Computed values

- cubic Cr2FeAl (F-43m): r2SCAN meta-GGA avg. spin mag. moment per Fe (own + induced) 0.69 Bohr magnetons
- monoclinic NaRuP2O7 (C2): r2SCAN meta-GGA avg. spin mag. moment per Ru (own + induced) 1 Bohr magnetons